With HISS, we obtain for an O vacancy with an extra NH near the interface between amorphous InGaZnO₄ and its amorphous SiO₂ overlayer (structural model 2) (within non-crystalline InGaZnO₄, 0.5 Å from interface no. 1) (remark: one site in one model; one charge is only metastable; the glass itself may hold the carrier; the passivant doesn't stay bonded at the defect; includes a wider rearrangement of the stack; an unsure charge correction; the same calculation in HSE06 missed its lab check) a (+5/+4) charge transition level above the VBM of amorphous InGaZnO₄ of 4.53 eV.